First-principles data

Crystal & Symmetry & Theory & Remark & Formation enthalpy [eV per atom] \\
\hline
tetragonal Au2 In3 Sc2 Zn1 & P-4m2 & r2SCAN+SOC & doubtful: it includes the strain energy of another functional's geometry & -0.47 \\
hexagonal C1 Mo2 Rh1 & P6_3/mmc & OFR2 & doubtful: it includes the strain energy of another functional's geometry & -0.06 \\
InAlSb2 & Pmmn & BEEF-vdW & - & 0.07 \\
orthorhombic Ca1 Pt2 Sr1 Zn1 & Imm2 & PBEsol & - & -0.78 \\
Ag3In & I4/mmm & r2SCAN+rVV10 & - & -0.06 \\
Hf4PdZn & Cmmm & MACE-MPA-0 (machine-learned potential) & - & -0.33 \\
TiV5Sn2 & P-4m2 & PBEsol & - & -0.13 \\
monoclinic magnesium hexafluorostannate (MgSnF6) & C2/m & PBEsol & - & -2.91 \\